First-principles data

When Si: the Si(001) surface with 1 B and 1 C added, structure d0d711 is calculated with PBEsol, the total energy change from the initial state is -0.25 eV.